CrCo7 (P4/mmm, no. 123) by vdW-DF-cx (remark: doubtful) → calculated band gap Eg 0.00 eV
HfZrTi2C2N2 (C2/m) by PBEsol+DMFT → calculated band gap Eg 0.00 eV
NbV5 (P-3m1, no. 164), ε_[0001] = -2%, uniaxial by LDA+SOC → near-Fermi-level density of states (DOS, window half-width ≈ 0.2 eV) 1.632 states/eV per atom
BaScGeF (P4/nmm, no. 129), lattice parameters set to BaScSiF values by B1WC → calculated band gap Eg 1.54 eV
HfTi2Se6 (C2/m), -2.4% biaxial strain in the (001) plane by PBEsol+DMFT → highest long-lived on-site d-electron moment in the paramagnetic (PM) phase 0.060 μB, largest instantaneous d-shell magnetic moment 1.478 μB, ratio of the quasiparticle effective mass to the band mass 1.112
Cd4Zn2Se5Te (P3m1, no. 156) by WC → calculated band gap Eg 0.00 eV
VFe5S8 (Pm), -2.4% biaxial strain in the (001) plane, other dimensions held by CHGNet 0.3.0 (machine-learned potential) → strain energy per atom 6.217 meV/atom, mean in-plane stress σ∥ (positive = tensile) -2.508 GPa
Ba2UAu2S5 (C2/m, no. 12) by PET-OMat-S+D3(BJ) (machine-learned potential) → formation enthalpy -1.34 eV/atom
RuAsTe (P21, no. 4) by r2SCAN → volume per atom 19.9 Å3/atom
Zr3Sn (I-4, no. 82) by PBEsol → formation enthalpy -0.38 eV/atom
Mn3Ag2 (I4/mmm, no. 139) by optB86b-vdW (remark: doubtful) → magnetic moment per atom 0.96 μB/atom
TiBi2RuO6 (R3, no. 146) by PBEsol → formation enthalpy -1.61 eV/atom
NbMoAl6 (P4/mmm, no. 123), under uniaxial strain of -4.5% in the [001] direction, other dimensions fixed by HSEsol → calculated band gap Eg 0.00 eV
PbHg3S2Se2 (Fmm2, no. 42) by PET-OMAD-S (machine-learned potential) → volume per atom 29.1 Å3/atom
CaZnCdSeO6 (R3, no. 146) by LMBJ → electron band mass 0.48 m_e
ordered Hf0.75Ti0.25RhGe (Pm, no. 6) by r2SCAN → volumetric mass density 11.09 g/cc, mean nearest-neighbor separation 2.569 Å, cell length a 6.488 Å, unit-cell parameter b 3.945 Å, lattice parameter c 7.522 Å, β angle of the conventional unit cell 90.23 degrees
Au7Cu2In2 (Immm, no. 71), lattice parameters set to Au7Ag2In2 values by PBEsol → near-Fermi-level density of states (DOS, window half-width ≈ 0.4 eV) 0.322 states/eV per atom
V8CrTa (C2/m, no. 12) by MACE-MPA-0 (machine-learned potential) → lowest Γ-point phonon frequency excluding acoustic modes (imaginary reported as negative) 107.5 cm-1
MgPt4PdSb (P4/mmm), +0.75% biaxial strain in the (001) plane by HSEsol → calculated band gap Eg 0.00 eV
Mg6SnO8 (Fm-3m, no. 225) by MACE-MPA-0 (machine-learned potential) → compression modulus 128 GPa
Ge2Te3 (P1, no. 1) by SevenNet-l3i5 (machine-learned potential) → volume per atom 30.9 Å3/atom
TiPt2Al5 (P2/m) by EAM (force field) → volume per atom 15.7 Å3/atom
Mn2MoN (R3m, no. 160) by PET-OMat-S (machine-learned potential) → formation enthalpy -0.13 eV/atom
CoNi4 (I4/m, no. 87) by HISS → magnetic moment per atom 0.97 μB/atom
H8TiN2F6 (P-3m1, no. 164), at p = 3 GPa by r2SCAN+D3(BJ) → threshold energy for strong absorption (10 per micrometer) 5.613 eV, power reflection coefficient at 589 nm 5.724 %, refractive index at a wavelength of 589 nm 1.629, imaginary refractive index (589 nm) 0.000, refractive index at a wavelength of 193 nm 1.594, imaginary refractive index (193 nm) 1.120
CaMgGe2P4 (I-4, no. 82) by HSE06 → volume per atom 22.9 Å3/atom
Pt2CoAl2 (I4/mmm, no. 139), lattice parameters set to Ru2CoAl2 values by HSE06 → near-Fermi-level density of states (DOS, window half-width ≈ 0.2 eV) 0.268 states/eV per atom, spin polarization near EF -7.66 %, maximum atom-resolved spin moment 2.422 μB
Cs2LiTiCl6 (P-3m1, no. 164) by SevenNet-0 (machine-learned potential) → c44 2.13 GPa, νH 0.340, polycrystalline longitudinal sound velocity 2.429 km/s, shear sound speed (polycrystalline) 1.197 km/s, Debye characteristic temperature from elastic data 130.1 K
Pb4SnS4Te (I4mm, no. 107), ε_[100] = +0.5%, uniaxial by PBEsol → strain energy per atom 0.098 meV/atom, axial stress under uniaxial loading (tensile positive) 0.247 GPa
Nb4WCr3N4 (Amm2, no. 38) by mBEEF → calculated band gap Eg 0.00 eV
Ti2NbS3Te3 (P3m1, no. 156) by HSE06+D3(BJ) (remark: doubtful) → near-Fermi-level density of states (DOS, window half-width ≈ 0.2 eV) 0.387 states/eV per atom
dihafnium silicide (I4/mcm, no. 140) by HSE06 → formation enthalpy -0.82 eV/atom; vs observed: formation enthalpy = -188.3 kJ/mol, or -0.6505 eV/atom